DFT results

Calculations on Zr2Ti2Zn [#65] with PET-OMat-S (machine-learned potential) yield a formation energy of 0.0 eV per atom.